First-principles data

Compound	Case	Method	Remark	Result
SnMe(NMe2)3 adsorbed on hydroxylated α-Al2O3(0001), with 15.3 bridging OH per nm²	coverage 0.73 per nm², intact	r2SCAN+rVV10	-	shortest O-H···N hydrogen bond length, from surface H to acceptor N 1.93 Å; largest adsorption-induced change in Sn-N bond length 0.034 Å; largest adsorption-induced change in C-N bond length 0.017 Å
NH₃ on amorphous SiO₂ with 4.1 OH/nm²	coverage 0.69 per nm², intact	r2SCAN+rVV10	one small patch, and a learned potential made the glass; the surface is metastable, as it has a lower form	shortest O-H···N hydrogen bond length, from surface H to acceptor N 1.58 Å; largest adsorption-induced change in N-H bond length 0.005 Å